First-principles data

r²SCAN+rVV10 run on polar orthorhombic (Pca21) ZrO₂ with La on 6.25% of the cation sites and compensating vacancies on 1.56% of the O sites, film constrained in plane to the (001) net of the polar phase, biaxially strained by -1%, own lowest-energy orientation, alloy modeled by one Zr₃₀La₂O₆₃ SQS finished: average AIM (Bader) charge of La = 2.13 e, average AIM (Bader) charge of Zr = 2.68 e, average AIM (Bader) charge of O = -1.34 e
r²SCAN+rVV10 run on polar orthorhombic (Pca21) HfO₂ with La on 6.25% of the cation sites and compensating vacancies on 1.56% of the O sites, film constrained in plane to the (111) net of the polar phase, biaxially strained by +1%, own lowest-energy orientation, alloy modeled by one Hf₃₀La₂O₆₃ SQS finished: average AIM (Bader) charge of La = 2.14 e, average AIM (Bader) charge of Hf = 2.73 e, average AIM (Bader) charge of O = -1.37 e